DFT results

| Formula | Case | Method | Remark | Result |
|---|---|---|---|---|
| dissociation of adsorbed O₃ into O₂* and O* on Ir(111) bearing 1.9 hexafluoroacetylacetonate per nm² | 1.61 nm² cell, hfac: hexafluoroacetylacetonate | optB88-vdW//rev-vdW-DF2 | not checked against measurements; the layer rearranges into a higher form than its reference, and a lower one may exist; an adsorbed state may be short-lived; it may split as it lands | reaction energy (each species adsorbed separately) -2.04 eV |
| hydrogen-passivated (2×1) reconstruction of the germanium (001) surface, outside the reaction site | reaction Si3H8(g) → Si2H5* + SiH3* (dissociative adsorption; Si2H5 goes to the Ge atom and SiH3 to the Sn atom) at the two atoms of one dimer (bare Ge and bare Sn), periodic surface cell, 2.56 nm² | HSE06-D3(BJ)//r2SCAN+rVV10 | not checked against measurements; one fragment hasn't reached its own site; other bonds change too | reaction energy (from the separated reactants to the product) -0.83 eV |
| InGaZnO₄ (amorphous) | reaction In-O + HCl → In-Cl + H-O of one molecule with one In-O bond, one typical bond of length 2.09 Å, attacked In linked to 5 O, leaving O linked to 1 Ga, 1 Zn and 1 In making 102° and 137° with the bond | PBE0-D3(BJ) on r2SCAN+rVV10 geometries | the same calculation in r2SCAN+rVV10 missed its lab check on reaction energies; a learned potential made the glass; other bonds change too; the search is unsure in glasses with a metal; the molecule falls apart with no barrier; the attacked bond doesn't fully break | reaction energy (from the free gas and the empty glass, negative if favourable) 0.78 eV |
| the reaction SiH2Cl2* → SiHCl2* + H* on Si-terminated Mo3Si(110) precovered with 8.9 Cl per nm² | 1.35 nm² cell | rev-vdW-DF2 | not checked against measurements; it may split as it lands; the layer rearranges into a higher form than its reference, and a lower one may exist | reaction energy (each species adsorbed separately) 0.79 eV |